First-principles data

1. SnSrO3 [Imma]: DFT (PBE) min. optical phonon freq. at Γ (imag. as negative) 76.33 cm^-1, direction-averaged optical dielectric constant 4.530, directionally averaged long-wavelength refractive index 2.128
2. ordered CdSe0.5Te0.5 [P3m1]: DFT (LDA) min. optical phonon freq. at Γ (imag. as negative) 29.17 cm^-1
3. AlGa2SbAs2 [I-4m2]: PET-OMAD-S (machine-learned potential) min. optical phonon freq. at Γ (imag. as negative) 60.78 cm^-1
4. ordered Hf0.5Zr0.5O2 [P-4m2]: DFT (PBE) min. optical phonon freq. at Γ (imag. as negative) 72.94 cm^-1
5. α-SnO [P4/nmm], +1.5% equibiaxial strain in (001): DFT (LDA) min. optical phonon freq. at Γ (imag. as negative) 117.4 cm^-1
6. Al3Pt2 [P-3m1], -2.4% equibiaxial strain in (0001): DFT (r2SCAN) min. optical phonon freq. at Γ (imag. as negative) 119.5 cm^-1
7. Hf6MoGa2 [P-62m]: PET-OMat-S (machine-learned potential) min. optical phonon freq. at Γ (imag. as negative) 53.68 cm^-1
8. MgGeNAs [P3m1]: DFT (PBEsol) min. optical phonon freq. at Γ (imag. as negative) 123.6 cm^-1